an extra Ru atom in amorphous Zn2SiO4, charge +4, mean over cells' lowest sites by r2SCAN (remark: a learned potential made the glass) => q_Bader(Ru) 1.92 e, M_tot 2 μB
half-monolayer (2×1) phase of O in triply coordinated sites on Mo(110), surface Mo atom (bonded to O and 10 Mo, and to P of the adsorbate; 1.1 Å below the adsorbate-free surface's top heavy atom) beside intact adsorbed PH3, θ = 0.89 nm⁻² by r2SCAN ΔSCF on r2SCAN+rVV10 geometries (remark: its lab check passed, but had no case like this) => binding energy E_b of the molybdenum 3d5/2 level with respect to the Fermi energy after calibration to one experimental line 227.91 eV, E_B(Mo 3d5/2) − E_B(substrate Mo 3d5/2) 0.02 eV, Mo 3d5/2 initial-state shift vs. the substrate line 0.14 eV, final-state term of ΔE_B(Mo 3d5/2) relative to the substrate peak -0.12 eV
atomic O adsorbed on bare WC(0001), ending in W, θ = 1.14 nm⁻² by vdW-DF2 (remark: the same calculation in r2SCAN+rVV10 missed its lab check) => adsorbate binding energy E_b (more negative = stronger binding) -7.34 eV, adsorption energy relative to ½ O2 -4.64 eV
the reaction Ti(CH3CH(CH3)O)4(NH2)* → Ti(CH3CH(CH3)O)4* + NH2* on N/Ti-terminated TiN(100) by harmonic transition-state theory on rev-vdW-DF2 (remark: this method missed its lab check on barriers) => log10(k_f/s⁻¹) at 200 °C 2.5, log10(k_f/s⁻¹) at 300 °C 4.4, log10(k_f/s⁻¹) at 400 °C 5.7, log10(k_rev/s⁻¹) at 300 °C, per site at unit coverages 6.8